Computed values

According to DFT (r2SCAN), Ba2PdSi3 [#69] has a ΔE_f of -0.65 eV atom⁻¹.
According to hybrid DFT (HSE06), La3YO6 [#148] has a static dielectric constant ε_0 of 15.5.
According to hybrid DFT (HSE06), ZnAlAsS [#31] has a calculated smallest direct band-gap energy E_g,dir of 2.59 eV.
At the r2SCAN+rVV10 level, the (111) surface of Pt4Si [P4/nmm] shows a γ_surf of 2.10 J/m².
At the r2SCAN+rVV10 level, IrSbSe4 [#2] (temperature: 300) shows a lattice thermal conductivity κ_L in the c direction at room temperature from the phonon BTE with the r2SCAN functional of 2.05 W/(m K).
At the Boltzmann equation in r2SCAN+rVV10 level, Ga4SnSb2Te [I-4] (temperature: 300) shows an isotropically averaged lattice contribution to the thermal conductivity at room temperature (vdW-corrected r2SCAN) of 12.95 W/(m K), a minimum over directions of the lattice thermal conductivity κ_l at room temperature from r2SCAN Boltzmann transport of 12.50 W/(m K), a κ_L anisotropy (max/min) at room temperature from the r²SCAN phonon BTE of 1.05, a mean ratio of phonon line width to phonon frequency at room temperature (DFT-BTE, r2SCAN) of 0.80 % and a r2SCAN BTE coherent share of κ_lat at room temperature of 1.00 %.
At the r2SCAN+DMFT at 600 K with a fixed double counting, paramagnetic, with an assumed rate for phonons level, MnCo [#221] shows a DMFT resistivity at 600 K of 103 uOhm cm and a thermopower S (DMFT, PM phase, 600 K) of 19 μV/K.
According to DFT (r2SCAN), BaSiN2 [#64] has a magnetic moment per atom of 0.00 μ_B/atom.
According to r2SCAN with the gap of HSE06, with independent particles, PrTa3O9 [#11] has an Im(ñ) of the film at 365 nm of 0.00 and a thin-film refractive index (n) at λ = 365 nm of 2.28.
At the hybrid DFT (HSE06) level, MgP2 [#98] shows a calculated energy band gap of 1.98 eV.
According to DFT (r2SCAN), the BaAu2GeSe4 (010) surface [#23] has an E_vac − E_VBM of 5.71 eV.
At the r2SCAN+rVV10 level, CuIn5Se4S4 [P-42m] shows a theoretical density of 4.93 g cm⁻³, an energy relative to competing phases of 38 meV atom⁻¹ and a cohesive energy (E_coh) of 3.53 eV atom⁻¹.
At the DFT (r2SCAN) level, HfOS [P213] shows a V/N of 15.2 Å³/atom.
At the DFT (r2SCAN) level, the BaHg2Sn2 (112) surface [#129] shows a γ_surf of 0.47 J/m².
At the DFT (r2SCAN) level, La4Ti3O12 [#148] shows a κ_lat along the highest-conductivity axis (T = 300 K, r²SCAN) of 2.88 W/(m K).
At the DFT (r2SCAN) level, the ilmenite-type ZnTiO3 (10-14) surface [#148] shows a γ_surf of 0.91 J/m².
According to r2SCAN with the coupling to phonons, TiCu5 [#189] (spin-orbit: if heavy) has a r2SCAN electronic specific heat coefficient γ, including any spin-orbit correction of 16.51 mJ/(mol K²).
At the r2SCAN, from the Fermi surface level, Ti4Re3Al [#47] shows a mean plasma energy ħω_p of 3.98 eV.
According to DFT (r2SCAN), MgV2TeO7 [#2] has a V/N of 12.7 Å³/atom.
At the r2SCAN+rVV10 level, Ag2CdZn3Ga2S8 [#1] shows a r2SCAN Boltzmann-transport lattice thermal conductivity κ_l along the best-conducting direction at room temperature of 3.12 W/(m K).
At the DFT (PBEsol) level, Cu6ZnGe [#187] shows an electrical resistivity of a square nanowire 8 nm wide at room temperature of 12.0 uOhm cm.
According to BSE on r2SCAN, Sm3GaO6 [#36] has an O K-edge XLD of 1.56 Mb and an energy of the first O K-edge peak below the conduction band minimum (BSE) of 0.3 eV.
At the DFT (r2SCAN) level, ScMoB4 [#51] shows a rigidity modulus of 221 GPa and a Young's modulus E of 512 GPa.
According to r2SCAN+rVV10, CaGa2Te4 [#97] has a rigidity modulus of 17 GPa and a Young's modulus E of 43 GPa.